Computed values

La2Co2Si2C in C2/m
functional: r²SCAN
elastic stiffness constant C$_{46}$: 14.1 GPa